DFT results

La2MnVO6 (space group P21/c) was studied in GGA-PBE, where its max. atomic moment equals 3.70 μ_B, its magnetization equals 0.00 T and its energy by which FM order is favored over the best competing order equals -6 meV per magnetic atom.
Within GGA-PBE, Li2NiSi (space group F-43m) is found to have a total magnetic moment per atom of 0.0 Bohr magnetons per atom.
Within r²SCAN, CaF6FeLi (space group P42/m) is found to have a ΔH_f of -3.3 eV atom⁻¹.
Ce3O10Th2 (space group R-3m) was studied in r²SCAN, where its total magnetic moment per atom equals 0.0 Bohr magnetons per atom.